DFT results

At the r2SCAN level, cubic AlMnNiTi [F-43m, no. 216] shows a calculated density of 6.297 g cm⁻³, an average nearest-neighbor distance of 2.527 Å, an a-axis lattice constant of 5.836 Å and a mean Mn-site bond distance (CN = 8) of 2.527 Å.

According to PBEsol+D3(BJ), orthorhombic CsI$_{3}$Zn [Cmc2$_{1}$, no. 36] (remark: doubtful: it relaxed to a cell whose proportions differ from the given one's by over 8%) has an average volume per atom of 38 Å3/atom.